Calculated properties

* alpha-GaN, vacancy–F complex (V_Ga–F_N), charge state +1, Cs symmetry: PBEsol at r2SCAN's lattice (remark: the ground state's spin is unsure) mean F–Ga distance (defect F to 3 Ga neighbours) 2.090 Å